First-principles data

Compound & Space group & Case & Method & Remark & Quadrupole interaction constant eQV_zz/h for zirconium-91 [MHz] \\
\hline
monoclinic ZrO2 & P21/c & F on O's site next to Ti on Zr's site, charge 0, spin 1/2, on the O site with 3 Zr at a mean 2.09 Å, about C1 symmetry, nucleus: Zr with 7 O at 2.06 to 2.29 Å, 3.38 Å from the atom with the most spin & PBEsol on HSE06 geometries & not checked against measurements & -20.2 \\